Simulation summary

Compound  Symmetry  Case  Theory  Remark  Result
LiRaAgAs2  I-4m2  S substituting for As, 1 in 10  hybrid DFT (HSE06)  -  density of states within about 0.4 eV of the Fermi energy 0.171 states/eV per atom
Zn8Pd6MnTi  I4/mmm  -  DFT (PBEsol)  doubtful  density of states within about 0.4 eV of the Fermi energy 0.446 states/eV per atom; spin polarisation in the vicinity of the Fermi level -7.41 %; maximum local spin moment 3.172 Bohr magnetons; excess enthalpy over a mechanical mixture of P4/mmm MnPd3Zn4 and P4/mmm TiPd3Zn4 2.826 meV per atom